crystal	symmetry	observed	theory	calculated energy gap [eV]
2H-WSe2	P63/mmc	band gap 1.2 eV (indirect)	hybrid DFT (HSE06)	1.89
BO5SrTa	C2/c	-	hybrid DFT (HSE06)	4.66
ClCs2F3Pd	Amm2	-	hybrid DFT (HSE06)	3.90
LiNa2Pb	P4/nmm	-	DFT (r2SCAN)	0.00
Cl3NbS	P2/c	-	hybrid DFT (HSE06)	1.95
ClFHNa	Ima2	-	hybrid DFT (HSE06)	6.20
Cs2NaYH6	Fm-3m	-	hybrid DFT (HSE06)	3.93
F6TcV	R-3	-	r2SCANh	1.30
Br2Cl6HfTh	C2	-	hybrid DFT (HSE06)	3.12
STa8Zr	P4/nmm	-	DFT (PBE)	0.00
GaNa3P2	Ibam	-	hybrid DFT (HSE06)	1.85
LuMg2N4Ta	P2/c	-	DFT (r2SCAN)	1.12